Calculated properties

With hybrid DFT (HSE06), we obtain for the (11-20) surface of Al2PSb (R3m) (4.1 Å film) a computed band gap of 2.45 eV.
With DFT (LDA), we obtain for HfCu$_2$Se$_3$ (No. 11) a computed smallest direct gap of 0.332 eV.
Calculations on CuAg$_2$NTe$_4$ (No. 113) with hybrid DFT (HSE06) yield a computed band gap of 0.00 eV.
With DFT-PBEsol, we obtain for Nb$_3$O$_2$N (No. 123) an atomic volume of 12.3 Å3/atom.
Calculations on a neutral V$_{\mathrm{Pd}}$ center (8-fold site) in Pd$_4$HfCa$_3$ (No. 123) (supercell of 32 atoms) with LAK (remark: doubtful) yield a DOS near E$_F$ (about ±0.4 eV) of 0.490 states/eV per atom.
With PET-OMAD-S (machine-learned potential), we obtain for GaY$_2$Te (No. 166) a B$_0$ of 62 GPa.
With DFT-PBEsol, we obtain for BiCdAsO$_5$ (No. 2) a median energy of optical transitions of 6.780 eV.
With DFT-PBEsol, we obtain for AlZn$_2$Rh$_3$ (No. 65) an atomic volume of 13.1 Å3/atom.